Computed values

crystal & space group & functional & calculated minimum vertical gap between the valence and conduction bands [eV] \\
\hline
InAsSe & Pbam & HSE & 1.38 \\